First-principles data

crystal & space group & method & result \\
\hline
MgHg3O4 & C2 & r2SCAN+rVV10 & volumetric mass density 10.04 g/cm3; E_compound − E_competing phases 42 meV per atom; cohesive energy per atom 2.98 eV atom⁻¹ \\
PdScAlTe5 & P-3m1 & r2SCAN+rVV10 & volumetric mass density 5.87 g/cm3; E_compound − E_competing phases 40 meV per atom; cohesive energy per atom 3.82 eV atom⁻¹; density of states at the Fermi level 0.24 per eV per atom \\
Nb5CuB3 & I4/mcm, tetragonal & r2SCAN & volumetric mass density 7.92 g/cm3; E_compound − E_competing phases 121 meV per atom; cohesive energy per atom 6.55 eV atom⁻¹; density of states at the Fermi level 0.54 per eV per atom \\
CrMn4C2 & C2/c, monoclinic & r2SCAN & volumetric mass density 6.75 g/cm3; E_compound − E_competing phases 56 meV per atom; cohesive energy per atom 4.53 eV atom⁻¹; density of states at the Fermi level 0.46 per eV per atom \\
NiSc2O5 & P-1, triclinic & r2SCAN+U & volumetric mass density 4.22 g/cm3; E_compound − E_competing phases 88 meV per atom \\
Mg2Sc2Te5 & Cm, monoclinic & r2SCAN+rVV10 & volumetric mass density 4.83 g/cm3; cohesive energy per atom 3.96 eV atom⁻¹ \\
Fe4Ge3 & P21/m, monoclinic & r2SCAN & volumetric mass density 7.42 g/cm3; E_compound − E_competing phases 61 meV per atom; cohesive energy per atom 4.32 eV atom⁻¹; density of states at the Fermi level 0.44 per eV per atom \\
Cs6CdBr6Cl2 & Fm-3m, cubic & r2SCAN+rVV10 & volumetric mass density 3.53 g/cm3; E_compound − E_competing phases 77 meV per atom; cohesive energy per atom 3.05 eV atom⁻¹ \\